DFT results

When Cs2BaMo2O8 (R-3m, No. 166) is calculated with r2SCAN+U, the V/N is 19.8 Å³ per atom.
When ReMn2AlC (P4/mmm, No. 123) is calculated with r²SCAN, the V/N is 12.6 Å³ per atom.
We ran r2SCAN+U on SrFeSi2O6 (Pbcn, No. 60) and found that its V/N is 11.9 Å³ per atom.
When ZrNiCu2 (P4/mmm) is calculated with r²SCAN, the V/N is 14.1 Å³ per atom.
We ran r²SCAN on CoIrP (Pnma, No. 62) and found that its V/N is 12.9 Å³ per atom.
When CuGa3O6 (P21/m, No. 11) is calculated with r²SCAN, the V/N is 10.5 Å³ per atom.
We ran r²SCAN on SrScRhS4 (Pnma, No. 62) and found that its V/N is 20.0 Å³ per atom.
When Y2Ti3B2 (P2/m, No. 10) is calculated with r²SCAN, the V/N is 18.0 Å³ per atom.
We ran r²SCAN on TiGe2N4 (P63/mmc, No. 194) (no spin) and found that its V/N is 11.5 Å³ per atom.
We ran r2SCAN+rVV10 on Sn2GeO4 (P21/c, No. 14) and found that its V/N is 16.8 Å³ per atom.
We ran r²SCAN on InMoF6 (R-3, No. 148) and found that its V/N is 14.4 Å³ per atom.
We ran r²SCAN on VCoB8 (P21212, No. 18) and found that its V/N is 7.4 Å³ per atom.
When Mg2CoB2 (Pbam, No. 55) is calculated with r²SCAN, the V/N is 11.5 Å³ per atom.
We ran r2SCAN+rVV10 on CoGeNS2 (Pnma, No. 62) and found that its V/N is 14.8 Å³ per atom.
We ran r²SCAN on Pt2WO5 (I41/a, No. 88) and found that its V/N is 13.7 Å³ per atom.
When Al6WO12 (R32, No. 155) is calculated with HSE06, the V/N is 8.8 Å³ per atom.
We ran r2SCAN+rVV10 on Cd2Ga3P3Se2 (P63/mmc) and found that its V/N is 23.0 Å³ per atom.
When BiOsTcO6 (P-31c, No. 163) is calculated with r²SCAN, the V/N is 13.1 Å³ per atom.
When MgTa (P21/m) is calculated with r²SCAN, the V/N is 20.5 Å³ per atom.
When La4YTi4N10 (I4/mmm, No. 139) is calculated with HSE06, the V/N is 14.0 Å³ per atom.
We ran r²SCAN on Hf6Nb2Mn11 (P-6m2, No. 187) and found that its V/N is 16.3 Å³ per atom.
We ran r²SCAN on K2LiSb3O9 (C2/c) and found that its V/N is 14.2 Å³ per atom.
When Ta3Nb2Fe7 (P-3m1) is calculated with r²SCAN, the V/N is 14.1 Å³ per atom.
When BaCl2F7 (P1) is calculated with r²SCAN, the V/N is 16.7 Å³ per atom.
When HfTi3O5 (P1) is calculated with r2SCAN+U, the V/N is 11.3 Å³ per atom.
When YNiBO4 (Pnma, No. 62) is calculated with r2SCAN+U, the V/N is 10.6 Å³ per atom.
We ran r2SCAN+rVV10 on Ga3Br5 (P4/mmm, No. 123) and found that its V/N is 26.8 Å³ per atom.
When Sc3NbN4 (P2/c, No. 13) is calculated with r²SCAN, the V/N is 11.1 Å³ per atom.
When Y3Rh2Ge (Cmcm) is calculated with r²SCAN, the V/N is 21.9 Å³ per atom.
When Ba4IrO6(O2) (C2/m) is calculated with r²SCAN, the V/N is 15.9 Å³ per atom.
When CuNiCoSnS4 (P21, No. 4) is calculated with r2SCAN+rVV10, the V/N is 18.8 Å³ per atom.
We ran r²SCAN on BaYZrPdAu (I4mm, No. 107) and found that its V/N is 25.6 Å³ per atom.